Computed values

When the (110) surface of Au5CuBi4 (space group I4) (18.2 Å film) is calculated with GGA-PBEsol, the average nearest-neighbor distance ⟨d$_{NN}$⟩ is 2.707 Å, the separation of the film's two opposite outermost atomic planes is 16.68 Å and the minimum distance between any two atoms is 2.524 Å.
We ran r²SCAN on substitutional Co on the Si site in eta-Fe$_{5}$Si$_{3}$ (sublattice concentration 1/12) and found that its net spin magnetization integrated over the cell is 42.58 μB.
We ran GGA-PBEsol on GaAlAg$_{2}$S$_{4}$ (space group #82) and found that its bulk modulus B$_{0}$ is 74 GPa.
We ran HSE12 on InAgTi (space group #12) and found that its calculated energy gap is 0.0 eV.
When Au$_{3}$AgTi$_{2}$ (space group #74) is calculated with PET-OMat-S (machine-learned potential), the Debye characteristic temperature from elastic data is 225.1 K.
When the (110) SnCaSr surface (space group #216) (10.9 Å thick layer) is calculated with r²SCAN, the E$_{vac}$ − E$_{CBM}$ is 2.6 eV.
We ran BEEF-vdW on InPd$_{3}$Hf$_{2}$ (space group #164) and found that its calculated energy gap is 0.0 eV.
When a neutral Mn antisite on the Ti site in MnTiO$_{4}$ (space group #13) (24-atom simulation cell) is calculated with BEEF-vdW (remark: not the ground state), the net spin magnetization integrated over the cell is 15 μB and the highest spin magnetic moment among all atomic sites is 2.737 μB.
When Pd2P (space group Cmc21) is calculated with HSE, the formation energy per atom is -0.6 eV/atom.
We ran PET-OMat-S+D3(BJ) (machine-learned potential) on monoclinic Ga4TeSeS2 (space group Pm, No. 6) and found that its bulk modulus B$_{0}$ is 30 GPa.
When SrBaO$_{2}$ (space group #187) is calculated with HSE, the calculated E$_{g}$^dir is 4.315 eV.
We ran r²SCAN on a neutral vacancy on the Mn sublattice in PdMnP (space group #189) (27-atom supercell, referenced to the pure elements) (remark: doubtful) and found that its energy of formation is 0.6 eV.
When a neutral vacancy on the Ga sublattice (site 2 of 2) in Al$_{12}$Ga$_{3}$Zn (space group #123) (32-atom supercell, referenced to the pure elements) is calculated with DFT-LDA (remark: doubtful: it includes the strain energy of another functional's geometry), the energy of formation is 0.4 eV.
When a neutral Ag interstitial in AgRhMg$_{5}$ (space group #123) (28-atom simulation cell) is calculated with mBEEF, the mean density of states in a window of roughly ±0.4 eV centred on E$_{F}$ is 0.392 states/eV per atom.
We ran PBEsol+DMFT on substitutional Lu on the Mn site in CrB-type MnB (12.5% Lu substitution) and found that its maximum PM-phase persistent d-shell moment is 1.551 μB and its largest instantaneous d-shell magnetic moment is 2.413 μB.
When the (100) NbSiSb surface (space group #129) (5.4 Å thick layer) is calculated with GGA-PBEsol, the vacuum work function is 4.4 eV.
When the (010) WHf$_{3}$C$_{4}$ surface (space group #12) (8.0 Å thick layer) is calculated with r²SCAN, the mean density of states in a window of roughly ±0.2 eV centred on E$_{F}$ is 0.307 states/eV per atom.
We ran HSE on the (010) Au$_{9}$Ti surface (space group #12) (4.0 Å thick layer) (remark: doubtful: it includes the strain energy of another functional's geometry) and found that its surface energy is 1.0 J/m^2.
When S substituting for O (site 3 of 6) in CdSn3Zn2O6 (space group Pm) (1 in 12) is calculated with HSE06+D3(BJ), the calculated largest eigenvalue gap in the neighborhood of the Fermi level is 0.725 eV and the calculated HOMO-LUMO gap is 0.725 eV.
We ran r²SCAN+rVV10 on SnZrMg (space group #129) and found that its formation energy per atom is -0.4 eV/atom.
When the (110) CuAg$_{2}$ surface (space group #129) (8.0 Å thick layer) is calculated with GGA-PBEsol, the mean density of states in a window of roughly ±0.2 eV centred on E$_{F}$ is 0.295 states/eV per atom.
When substitutional Sn on the In site in In$_{2}$Sr$_{6}$NF (space group #225) (sublattice concentration 1/8) is calculated with rMS-RPBEl (remark: doubtful: it includes the strain energy of another functional's geometry), the substitution energy E$_{sub}$ is -0.9 eV.
We ran GGA-PBEsol on Sn$_{3}$Cu$_{8}$Ag (space group #5) (remark: doubtful) and found that its mean density of states in a window of roughly ±0.4 eV centred on E$_{F}$ is 0.258 states/eV per atom.
When a 2D form of InSbS$_{2}$Se (space group #11) (number of layers: 1) is calculated with HSEsol, the calculated energy gap is 2.2 eV.
We ran r²SCAN on the (101) CuCsF$_{3}$ surface (space group #127) (11.7 Å thick layer) and found that its average nearest-neighbor distance ⟨d$_{NN}$⟩ is 2.099 Å, its separation of the film's two opposite outermost atomic planes is 11.47 Å and its minimum distance between any two atoms is 1.791 Å.
We ran r²SCAN on a neutral P antisite on the S site (site 3 of 3) in a sheet of AgP$_{2}$VS$_{6}$ (20-atom simulation cell) (remark: not the ground state) and found that its mean density of states in a window of roughly ±0.4 eV centred on E$_{F}$ is 0.295 states/eV per atom, its spin polarization P close to the Fermi level is 36.42 %, its net spin magnetization integrated over the cell is 3 μB and its highest spin magnetic moment among all atomic sites is 1.564 μB.
When the (11-20) surface of Co2Cu5 (space group R-3m) (5.0 Å film) is calculated with r²SCAN, the vacuum work function is 4.4 eV.
When a neutral P vacancy (site 2 of 4) in In5Ga3P4As4 (space group R3m) (48-atom cell, from the pure elements) is calculated with r²SCAN+D3(BJ) (remark: doubtful: it includes the strain energy of another functional's geometry), the energy of formation is 3.2 eV.
When a neutral S antisite on the Mn site in Mn$_{2}$SCl$_{2}$ (space group #12) (30-atom simulation cell) is calculated with rVV10, the net spin magnetization integrated over the cell is 5 μB and the highest spin magnetic moment among all atomic sites is 4.242 μB.
We ran r²SCAN on Nb14MoIn (space group P4/mmm) and found that its lattice parameter a is 6.614 Å and its unit-cell parameter c is 6.604 Å.
When the (100) surface of Zr3W3N4 (space group C2) (3.9 Å film) is calculated with r²SCAN+SOC, the vacuum work function is 3.2 eV.
When the (110) AuV$_{8}$ surface (space group #139) (18.8 Å thick layer) is calculated with GGA-PBEsol, the vacuum work function is 4.8 eV.